Simulation summary

Crystal, System, Method, Remark, Result
gaseous GaCl3(PMe3), name: trichloro(trimethylphosphine)gallium, B2GP-PLYP-D3(BJ)//ωB97X-D3(BJ), not checked against measurements, vertical ionization energy 9.86 eV; adiabatic ionization energy 9.10 eV; adiabatic electron affinity 0.49 eV; anion vertical detachment energy 2.30 eV
gaseous WH2Cl, name: chlorodihydridotungsten, CCSD(T)//ωB97X-D3(BJ), not checked against measurements, vertical ionization energy 8.56 eV; adiabatic ionization energy 8.43 eV; vertical electron affinity 1.14 eV; adiabatic electron affinity 1.61 eV; anion vertical detachment energy 2.12 eV